| crystal | case | functional | remark | result |
|---|---|---|---|---|
| amorphous indium gallium zinc oxide (In:Ga:Zn = 10:1:1 in atomic ratio) with interstitial hydrogen | site-averaged | HSE06 hybrid DFT | a learned potential made the glass; not checked against measurements; leaves out levels buried in the valence band, so may be too shallow; some of its traps are shallow in r2SCAN, and may ionise in a larger cell | filled Kohn-Sham defect level relative to the conduction band minimum (charge -1, as a hydroxyl beside two trapped electrons) -0.55 eV |
| oxygen vacancy in amorphous indium–gallium–zinc oxide (In:Ga:Zn atomic ratio 2:1:1) | average over 6 sites, each O site surrounded by 3 In + 1 Zn | HSE06 hybrid DFT | a learned potential made the glass; probably too shallow; leaves out levels buried in the valence band; some of its traps are shallow in r2SCAN, and may ionise in a larger cell | filled KS defect level referenced to the conduction-band minimum, charge 0 -1.04 eV |